Computed values

compound & symmetry & theory & remark & result \\
\hline
La2Rh3AuGe4 & P-4m2 & DFT (r2SCAN) & - & CIE L* 72; CIE a* 5; CIE 1976 b* coordinate 2; chroma C* 5 \\
YAgAu2 & Pmmn & DFT (r2SCAN) & - & ratio of absorption cross-section to particle volume for a small sphere suspended in water at wavelengths of 400 to 700 nm 30 μm²/μm³; ratio of absorption cross-section to particle volume for a small sphere suspended in water at wavelengths of 700 to 1350 nm 4.1 μm²/μm³ \\
La$_2$AuInSe$_5$ & #36 & hybrid DFT (HSE06) & - & calculated E$_{gap}$ 1.53 eV \\
Na$_3$PaHf$_2$Te$_6$ & #2 & r2SCAN+rVV10 & - & N(E$_F$) 0.24 per eV per atom \\
Cu$_6$AlSi & #25 & DFT (r2SCAN) & - & bulk modulus B 158 GPa \\
Sc$_2$Rh$_5$B$_2$P & #127 & DFT (r2SCAN) & - & interband ε$_2$ at 0.5 eV 34; interband ε$_2$ at 0.75 eV 33; interband ε$_2$ at 1 eV 23; interband ε$_2$ at 1.25 eV 22; interband ε$_2$ at 1.5 eV 22; interband ε$_2$ at 2 eV 20 \\
Cl5 Pr1 Rb2 & Pnma & r2SCAN+rVV10 & - & K/μ 1.83; compressional wave velocity 3.31 km s⁻¹; transverse speed of sound 1.86 km s⁻¹; average sound speed v$_{avg}$ 2.07 km s⁻¹; T$_D$ 200 K; glass limit of κ$_{lat}$ 0.41 W/(m·K) \\
TmCrO$_4$ & #98 & hybrid DFT (HSE06) & 4f levels left out & calculated smallest direct band-gap energy E$_g$,dir 2.33 eV \\
NaS2 & I-42d & DFT (r2SCAN) & - & CBM effective mass 2.40 m_e \\
RbCu$_2$I$_2$Br & #11 & r2SCAN+rVV10 & - & 4p orbital population per Br atom (occupied states) 5.7; centre of gravity of the occupied Br 4p states with respect to the top of the valence band -3.14 eV \\
NaGdCl$_4$ & #2 & r2SCAN+rVV10 & - & V$_{zz}$ at the Na nucleus -0.23 ×10²¹ V/m²; η$_Q$(Na) 0.75; absolute value of the nuclear quadrupole coupling constant of sodium 0.581 MHz; highest ν$_{NQR}$(Na) 0.317 MHz; V$_{zz}$ at the Gd nucleus -7.16 ×10²¹ V/m²; η$_Q$(Gd) 0.72 \\
Rb$_3$Sc(OH)$_6$ & #167 & DFT (r2SCAN) & - & m* of holes parallel to the (001) plane 9.4 m_e; hole effective mass along the c axis 15 m_e \\